- amorphous ternary oxide containing gallium and zinc in a mole ratio of 1 to 5, O atom (bonded to 4 Zn; 3.82 Å from the defect) at interstitial H (charge -1; as a hydroxyl; nearest metals Zn at 2.2 Å, Zn at 2.4 Å, Zn at 2.4 Å, Zn at 2.4 Å and Zn at 2.8 Å): r2SCAN meta-GGA (remark: such values missed their lab check; a learned potential made the glass; it may ionize in a larger cell; metals trap two of the electrons, and in HSE06 such forms are almost never as stable as charge +1; includes a lasting rearrangement of the glass; the sign means little, as η is near 1) C_Q(¹⁷O) 1.82 MHz, η (EFG) 0.94
- hafnon (hafnium(IV) silicate), lanthanum-titanium pair (La_{Hf}–Ti_{Hf}), charge +1, spin 1, about C1 symmetry, nucleus: La with 8 O at 2.31 to 2.46 Å, part of the defect, 4.83 Å from the atom with the most spin: DD-PBE0 on HSE06 geometries (remark: the isotropic part lacks core polarization) isotropic part of the ¹³⁹La hyperfine tensor 11.6 MHz, anisotropic ¹³⁹La hyperfine coupling constant b (A∥ = a + 2b) -3.37 MHz
- periodic bulk crystal of NiO (space group Fm-3m), etch reaction NiO(s) + 2 HCl(g) + TMEDA(g) → NiCl2(TMEDA)(g) + H2O(g) (TMEDA = tetramethylethylenediamine): ωB97M-V//r²SCAN+rVV10 (remark: only r2SCAN+rVV10 has a lab check's verdict) overall reaction energy per removed atom -1.41 eV
- titanium(III) nitride (space group Fm-3m), (1 1 3) surface plane, unreconstructed stepped surface off Ti-terminated (111), next-to-lowest-energy edge termination in PBEsol with chemical potentials midway between the pure-element limits, lowest-CN atom Ti with 3 neighbours, 0.33 extra N atoms per step period beyond the bulk and terrace stoichiometry: LDA on rescaled PBEsol geometries (remark: not checked against measurements) work function 3.58 eV [measured: TiN (Fm-3m): work function 4.6 eV]
- cubic yttrium sesquioxide (space group Ia-3), interstitial oxygen (O_{i}), net spin moment: 0 μB for charge 0, 1 μB for charge -1, metastable defect configuration for charge 0: HISS (remark: one charge is never the lowest (negative U); this method missed its lab check) acceptor ionization energy (−1/0) 2.92 eV, Ec − ε(−1/0) 3.50 eV
- isolated slab with 5 metal-atom layers built from bulk antipolar Pbca ZrO2 in the (211) orientation, Miller indices referred to a 10.1 × 5.3 × 5.1 Å cell, NH substituted for O, 4 per 91 Å² surface cell on each side: PBEsol on r²SCAN+rVV10 geometries (remark: not checked against measurements; sensitive to the arrangement of H) unsigned vacuum potential jump ΔV_vac between opposite faces 0.00 eV
- 4H-SiC (space group P63mc), Mg on Si's site next to Si on C's site, 4H polytype, charge +4, Cs symmetry, atom: the defect's Si, with 4 C, 1 Mg and 3 Si as neighbours: r2SCAN meta-GGA (remark: further local modes may be missing) Einstein wavenumber ν̃_E in the stiffest direction with the remaining atoms held fixed 562 cm^-1, Einstein wavenumber along the intermediate principal axis (all other atoms fixed) 526 cm^-1, ν̃_E (softest axis, all other atoms fixed) 478 cm^-1
- monoclinic hafnium(IV) oxide, lanthanum-copper pair (La_{Hf}–Cu_{i}), net spin moment: 0 μB for charge 0, 1 μB for charge -1, metastable defect configuration for charge 0: r2SCAN meta-GGA (remark: one charge is never the lowest (negative U); such energies were too low in their lab check) vertical electron photoionization energy of the defect in charge state -1 1.46 eV
- diamond(100)-(2×1), with one H on each dimer atom, etch step (*C)2CH2 + H(g) → (*C)CH3 + *C• (H• breaking the C-C back bond; once the site has reacted with 1 H2), 1.01 nm² cell: RPBE//r²SCAN+rVV10 (remark: not checked against measurements) energy of adsorption before the reaction step (negative if bound) 0.08 eV, product energy with respect to the separated reactants 0.14 eV
- α-cristobalite SiO2(101) with 4.9 single silanols per nm², Ga atom (in C2H6GaO3; bonded to O and C, and to 2 O of the surface) of the adsorbed product of the step O-GaMe2* + O3 → O-GaMe(OOOMe)* (earlier: GaMe3 binds at O-H and loses Me as CH4), coverage 0.61 per nm²: r²SCAN on r²SCAN+rVV10 geometries (remark: the product may have lower forms) Bader charge on Ga in the ground state 1.68 e, Bader charge of Ga with the core hole (hole charge included) 2.04 e, change in adsorbate Bader electron population from the ground state to the core-hole state (overestimates electron transfer) 0.24
- reaction [NbO(C2H3O2)(OH)2(H2O)2](aq) ⇌ [NbO(C2H3O2)(OH)3(H2O)]⁻(aq) + H⁺(aq), ligand, in any protonation state: acetate: LC-ωPBE-D3(BJ)/SMD//B3LYP-D4 with no outer waters and a literature proton hydration energy (remark: the same calculation in ωB97M-V/SMD missed its lab check; the method's mean absolute error on like measurements is 4.1 log units) acidity constant pK_a at 25 °C 5.8
- single chlorine adatom on a free-standing 2H-WS2 monolayer compressed biaxially by 2%: r²SCAN+rVV10 (remark: such values missed their lab check) ε(0/+1) − Ev -0.09 eV, donor ionization energy (0/+1) 2.19 eV, (+1/0) charge transition level relative to the vacuum level -5.95 eV, acceptor ionization energy (−1/0) 1.03 eV, Ec − ε(−1/0) 1.08 eV, (0/-1) charge transition level relative to the vacuum level -4.84 eV